DFT results

1. SrNbO3 (P4/mbm), +0.8% uniaxial strain along [001]: r2SCAN meta-GGA density of states within about 0.2 eV of the Fermi energy 0.249 states/eV per atom